* AuCuRb<sub>2</sub>Cl<sub>2</sub>Br<sub>4</sub> [I4/mmm, #139]: SOGGA theoretical widest gap near the Fermi level 1.329 eV, theoretical gap between filled and empty levels 0.485 eV
* (101)-oriented ZrCu<sub>2</sub>F<sub>8</sub> surface [I422, #97], 4.7 Å thick film: HSE06 surface energy 0.35 J/m2
* Sr4ZnIn [P4/mmm]: r²SCAN+SOC density of states within about 0.2 eV of the Fermi level 0.767 states/eV per atom
* rutile VO<sub>2</sub>, Ga<sub>V</sub> center, on 1 of 8 sublattice sites: HSE06 density of states within about 0.4 eV of the Fermi level 0.038 states/eV per atom, spin polarisation near the Fermi level 99.99 %, net spin moment of the cell 6 μB, largest spin moment on one atom 1.005 μB
* Ti<sub>3</sub>Al<sub>4</sub>C<sub>6</sub> [R-3m, #166]: PET-OMat-S (machine-learned potential) formation energy -0.40 eV/atom
* (100)-oriented FeRuLaP<sub>2</sub> surface [I-4m2, #119], 9.8 Å thick film: LDA theoretical band gap 0.00 eV
* Nb6NiCu [I4/mmm], (100) surface, 11.6 Å film: WC density of states within about 0.2 eV of the Fermi level 1.136 states/eV per atom
* Sn<sub>3</sub>Cu<sub>8</sub> [C2/m, #12]: LDA (remark: doubtful: it includes the strain energy of another functional's geometry) formation energy 0.11 eV/atom
* (100)-oriented In<sub>2</sub>AuPd<sub>2</sub> surface [P4/mbm, #127], 7.4 Å thick film: r2SCAN work function 4.42 eV
* Mo<sub>4</sub>Ge<sub>3</sub>Si<sub>5</sub> [P4mm, #99], Ta<sub>Mo</sub> center (site 4 of 4), on 1 of 16 sublattice sites: r²SCAN+D3(BJ)-ATM density of states within about 0.4 eV of the Fermi level 0.170 states/eV per atom
* Co2ZnAl3 [P4/mmm], (110) surface, 8.1 Å film: r²SCAN+rVV10 surface energy 1.83 J/m2
* SnO [P212121], (010) surface, 13.6 Å film: PBEsol ionization energy 5.00 eV; vs measured: SnO (P4/nmm): ionisation energy = 4.65 eV (film, p-type, measured in air, photoelectron spectroscopy in air)
* CuRhIrSc<sub>3</sub> [C2/m, #12]: r2SCAN mean distance from Ir to its 8 nearest neighbours 2.790 Å, mean distance from Rh to its 8 nearest neighbours 2.790 Å
* TaCa<sub>5</sub>N<sub>4</sub>F<sub>2</sub> [Amm2, #38], V<sub>N</sub><sup>×</sup> center (4-fold site), supercell of 36 atoms: r2SCAN density of states within about 0.4 eV of the Fermi level 0.150 states/eV per atom
* MgCu2O4 [I41/amd], neutral F interstitial, 28-atom cell: r2SCAN theoretical widest gap near the Fermi level 0.254 eV, theoretical gap between filled and empty levels 0.254 eV
* CdSbO<sub>2</sub>Cl [P2<sub>1</sub>/m, #11]: MACE-MPA-0 (machine-learned potential) formation energy -1.40 eV/atom